DFT results

hexagonal tungsten sulfoselenide (WSeS) (space group P-6m2) | r²SCAN+rVV10 | single-axis rms displacement u_rms (W, 0 K) 0.027 angstrom | single-axis rms displacement u_rms (Se, 0 K) 0.035 angstrom | single-axis rms displacement u_rms (S, 0 K) 0.043 angstrom